Q: What does DFT-PBEsol give for a copper-on-nickel substitution (CuNi) in NiFe₂Mn in P4mm, #99 (substituted fraction x = 1/9) (remark: doubtful)?
A: The unit-cell parameter a is 2.432 angstrom, the unit-cell edge length c is 7.056 angstrom, the average bond length at the dopant site (12 nearest neighbors) is 2.496 angstrom and the relative change in volume per atom is 0.426 %.